HSE06 on r2SCAN geometries run on InGaZnO₄ (amorphous, quench rate = 3 K/ps), In atom (bonded to 6 O; 2.44 Å from the defect) at an O vacancy holding two H (charge +2; as one H on metal and a hydroxyl; the missing O was bonded to 2 In and 1 Zn; nearest metals In at 2.1 Å, Zn at 2.1 Å, In at 2.2 Å, Ga at 2.9 Å and Zn at 3.4 Å) (remark: such values missed their lab check, which had only other elements; a learned potential made the glass) finished: C_Q(¹¹⁵In) = 193 MHz